Computed values

When Ba4MnNi3As4N2 (P1) is calculated with DFT-r2SCAN (remark: doubtful: the cell and its end members may not have kept one structure), the ΔE_mix vs. C2/m Ba2Ni2As2N and C2/m Ba2Mn2As2N is -73.46 meV/atom.
We ran DFT-PBEsol on Ba2MnNiAs2N (P1) (remark: doubtful: the cell and its end members may not have kept one structure) and found that its ΔE_mix vs. C2/m Ba2Ni2As2N and C2/m Ba2Mn2As2N is -53.15 meV/atom.